Formula  Space group  Case  experimental value  Theory  Work function [eV]
1T-Nb₂CS₂  -  two-dimensional (2D) nanosheet, layer count 3  -  PBE+D3(BJ)  5.59
titanium silicide TiSi  -  film with its surfaces parallel to the (010) planes, thickness ≈ 8 Å, Zr substituted for the outermost Ti  -  PBE  3.30
hexagonal CuS(0001) surface  -  film 5.4 angstroms in thickness  -  PBE  4.60
WMo2  Fmmm  (001) surface, 20.0 Å film  -  PBE  4.54
Ni2GeSi  Pmc21  (010) surface, 17.2 Å film  -  PBE  4.36
B2 AuMg(110) surface  -  film 4.6 angstroms in thickness  -  LDA  3.84
Cd  I4/mmm  (100) surface, 13.4 Å film  Cd (hcp, P63/mmc): work function = 4.08 eV  r²SCAN+rVV10  3.99
intermetallic Zr₄PtZn  -  film with its surfaces parallel to the (100) planes, ~11 Å slab cut parallel to {001} of the tetragonal parent structure, with Ta occupying the outermost Zr sites  -  PBEsol  3.75